DFT results

- O vacancy near the interface of SiO$_2$ on a Si$_{0.75}$Ge$_{0.25}$(110) layer strained to the Si lattice, 0.1 Å into the Si0.75Ge0.25 from interface 1, total charge +1, reaction: Si-H-Si → Si-Si + H on a nearby anion: r2SCAN (remark: one path at one site in one model; the products have a lower arrangement; only H's modes are counted; not checked against measurements) ZPE correction to E$_a$,fwd with ordinary hydrogen (protium) -0.073 eV, zero-point energy correction to the forward activation energy, with deuterium -0.052 eV, change in reverse barrier height due to zero-point energy, H case -0.176 eV, ΔZPE of the reverse barrier with deuterium -0.125 eV, reaction ZPE change, products minus reactants, with ¹H 0.104 eV, reaction ZPE change, products minus reactants, with D 0.073 eV
- interfacial O vacancy in the SiO$_2$/Si(001) model 3, 5.7 Å into the amorphous SiO2 from interface 1, total charge 0, reaction: Si-Si + NH3 → Si-NH2 + H-Si: r2SCAN (remark: one path at one site in one model; an end point may not be fully relaxed; may include a change elsewhere in the stack; more than one step, with one saddle converged; the path dips below its start; only H's modes are counted, with one too many at the saddle; not checked against measurements) ZPE correction to E$_a$,fwd with ordinary hydrogen (protium) -0.016 eV, zero-point energy correction to the forward activation energy, with deuterium -0.011 eV, change in reverse barrier height due to zero-point energy, H case 0.072 eV, ΔZPE of the reverse barrier with deuterium 0.051 eV, reaction ZPE change, products minus reactants, with ¹H -0.088 eV, reaction ZPE change, products minus reactants, with D -0.062 eV
- SiO2 on Si0.5Ge0.5(001) strained to Si, Si dangling bond (backed by two Si and one Ge, a centre of the Pb family) near the interface, 0.9 Å into the Si0.5Ge0.5 from interface 1, total charge 0, reaction: Si-H + H′2 → Si-H′ + HH′: r2SCAN (remark: one path at one site in one model; the products have a lower arrangement; only H's modes are counted; the same calculation in HSE06 missed its lab check) ZPE correction to E$_a$,fwd with ordinary hydrogen (protium) -0.035 eV, zero-point energy correction to the forward activation energy, with deuterium -0.025 eV, change in reverse barrier height due to zero-point energy, H case -0.042 eV, ΔZPE of the reverse barrier with deuterium -0.030 eV, reaction ZPE change, products minus reactants, with ¹H 0.008 eV, reaction ZPE change, products minus reactants, with D 0.006 eV
- an O vacancy near the interface of HfO2 on Ge(001), 0.4 Å into the amorphous HfO2 from interface 1, the upper (001) face of Ge against HfO2, total charge 0, reaction: the O vacancy + H2 → 2 H on its cations: r2SCAN (remark: one path at one site in one model; the bonds that change differ from those named; only H's modes are counted; not checked against measurements) ZPE correction to E$_a$,fwd with ordinary hydrogen (protium) -0.033 eV, zero-point energy correction to the forward activation energy, with deuterium -0.023 eV, change in reverse barrier height due to zero-point energy, H case -0.039 eV, ΔZPE of the reverse barrier with deuterium -0.028 eV, reaction ZPE change, products minus reactants, with ¹H 0.006 eV, reaction ZPE change, products minus reactants, with D 0.004 eV